First-principles data

HfNb2C2 (C2/m), Y substituting for Hf, 1 in 7; GGA-PBEsol; density of electronic states g(E) within roughly 0.4 eV on either side of the Fermi level: 0.358 states/eV per atom
TiCoPdGa (F-43m, #216), nickel-for-cobalt substitution (Ni_{Co}), 1 out of 8; r²SCAN; density of electronic states g(E) within roughly 0.4 eV on either side of the Fermi level: 0.416 states/eV per atom; spin polarization around the Fermi energy: 28.40 %; total magnetization of the cell: 12.1 Bohr magnetons; highest spin magnetic moment among all atomic sites: 1.643 Bohr magnetons
W4GeSi7 (P4mm), Ga substituting for Si (site 4 of 5), 1 in 28; GGA-PBEsol; density of electronic states g(E) within roughly 0.4 eV on either side of the Fermi level: 0.175 states/eV per atom
Ir7Rh3 (P-1, #2), iron-for-rhodium substitution (Fe_{Rh}) (next to 12 Ir), 1 out of 9; r²SCAN; density of electronic states g(E) within roughly 0.4 eV on either side of the Fermi level: 1.024 states/eV per atom; spin polarization around the Fermi energy: 2.76 %; total magnetization of the cell: 3.007 Bohr magnetons; highest spin magnetic moment among all atomic sites: 3.208 Bohr magnetons
V2Pd (P4/nmm, #129), neutral interstitial nitrogen atom (N_{i}), 24-atom host supercell; r²SCAN; density of electronic states g(E) within roughly 0.4 eV on either side of the Fermi level: 0.787 states/eV per atom
Sr2IrGe (R3m, #160); GGA-PBEsol; density of electronic states g(E) within roughly 0.4 eV on either side of the Fermi level: 0.808 states/eV per atom; Voigt–Reuss–Hill shear modulus: 10.23 GPa; Young's modulus E in the Hill approximation: 27.46 GPa; elastic modulus C11: 80.66 GPa; elastic modulus C12: 41.58 GPa; elastic modulus C13: 8.09 GPa
HfTi2In (P4/mmm, #123); optB88-vdW; density of electronic states g(E) within roughly 0.4 eV on either side of the Fermi level: 1.222 states/eV per atom
ZrNi5Si (P4/mmm, #123); SOGGA11; density of electronic states g(E) within roughly 0.4 eV on either side of the Fermi level: 0.391 states/eV per atom
Ta2MoPt5 (Cmmm, #65); r²SCAN; density of electronic states g(E) within roughly 0.4 eV on either side of the Fermi level: 0.556 states/eV per atom; ΔH_mix relative to Mo3Pt5 (Cmmm) and Ta3Pt5 (Cmmm): -117.7 meV per atom
anti-CdI2-type Ti2O (P-3m1); r²SCAN; density of electronic states g(E) within roughly 0.4 eV on either side of the Fermi level: 0.360 states/eV per atom
Fe3Pt2Ni5 (P4/mmm, #123), cobalt-for-nickel substitution (Co_{Ni}) (site 2 of 3), doped with 20% cobalt; GGA-PBEsol; density of electronic states g(E) within roughly 0.4 eV on either side of the Fermi level: 1.114 states/eV per atom; spin polarization around the Fermi energy: -43.28 %; total magnetization of the cell: 12.72 Bohr magnetons; highest spin magnetic moment among all atomic sites: 2.738 Bohr magnetons
Mg6Ag5Sn (Immm, #71); HSE; density of electronic states g(E) within roughly 0.4 eV on either side of the Fermi level: 0.232 states/eV per atom
HfV3Ga2N2 (P3m1, #156), neutral vanadium-on-hafnium antisite defect, 32-atom host supercell; HSE12s; density of electronic states g(E) within roughly 0.4 eV on either side of the Fermi level: 0.488 states/eV per atom
Pt4Pd3 (Immm, #71); r²SCAN; density of electronic states g(E) within roughly 0.4 eV on either side of the Fermi level: 1.548 states/eV per atom
TiCr2O6 (P-31m, #162); DFT-LDA; density of electronic states g(E) within roughly 0.4 eV on either side of the Fermi level: 0.461 states/eV per atom; spin polarization around the Fermi energy: 95.58 %; highest spin magnetic moment among all atomic sites: 1.599 Bohr magnetons
GeSiCSn (Pmc21), Ga substituting for Si, 1 in 8; r²SCAN; density of electronic states g(E) within roughly 0.4 eV on either side of the Fermi level: 0.080 states/eV per atom